Computed values

SevenNet-l3i5+D3(BJ) (machine-learned potential) gives antifluorite GeMg2 (Fm-3m, #225) an atomic volume of 21.2 Å^3/atom.